{"compound": "bare C54-TiSi2(001)", "system": "surface Si atom (bonded to Si and 4 Ti, and to 2 C and Co of the adsorbate; level with the adsorbate-free surface's top heavy atom) beside intact adsorbed dicobalt hexacarbonyl tert-butylacetylene, coverage 0.64 per nm²", "method": "r2SCAN+rVV10", "remark": "the thin slab distorts; the surface is metastable, as it has a lower form; partly dissociated, with a bond stretched by over 18%", "bond distance R(Si–Si) [angstrom]": 2.54, "shortest Si-Ti bond distance [angstrom]": 2.58, "largest bonded Si–Ti distance [angstrom]": 2.96, "closest Si–C contact distance to the adsorbate [angstrom]": 2.01, "d_max(Si–C_ads) [angstrom]": 2.14, "substrate–adsorbate bond distance d(Si–Co) [angstrom]": 2.36}
{"compound": "Si(111)-2×2 with adatoms plus rest atoms, clean", "system": "surface Si atom (bonded to 3 Si, and to Ga of the adsorbate; 1.1 Å below the adsorbate-free surface's top heavy atom) beside reacted GaMe3 (split into C2H6Ga (on Si) and CH3 (on Si)), surface coverage 0.65 nm⁻²", "method": "r2SCAN+rVV10", "remark": "the real surface's full reconstruction is left out; other products may be lower", "bond distance R(Si–Si) [angstrom]": 2.34, "substrate–adsorbate bond distance d(Si–Ga) [angstrom]": 2.41}